First-principles data

Task: estimate the HSE result for Na on Ga's site in wurtzite GaN (P63mc) (charge +1, spin 3/2, about C3v symmetry, nucleus: Ga with 4 N at 1.93 to 1.94 Å, 1.94 Å from the atom with the most spin, mean of 6 alike) (remark: the isotropic part lacks core polarization).
Answer: smallest-magnitude principal value of the ⁶⁹Ga hyperfine tensor -32.8 MHz, ⁶⁹Ga principal hyperfine coupling constant (second largest in magnitude) -33.9 MHz and ⁶⁹Ga A-tensor eigenvalue of largest magnitude -34.0 MHz